First-principles data

Compound & Space group & Case & Functional & Remark & Result \\
\hline
Y$_2$MnS$_4$ & Cmc2$_1$ & O replacing S ($\mathrm{O_{S}}$) (site 4 of 4), 1 in 16 & r2SCAN+rVV10 & not the ground state; doubtful: it includes the strain energy of another functional's geometry & substitution energy -1.83 eV \\
ZnGeSe & P3m1 & - & WC & - & density of states within about 0.4 eV of the Fermi level 0.337 states/eV per atom \\
BaIr$_2$As$_2$ & I4/mmm & - & PBEsol & without LO-TO splitting & highest zone-center phonon 262 cm-1 \\
NbNi$_4$ & Imma & (001) slab, 18.3 Å film & MGGAC & - & density of states within about 0.2 eV of the Fermi level 0.637 states/eV per atom \\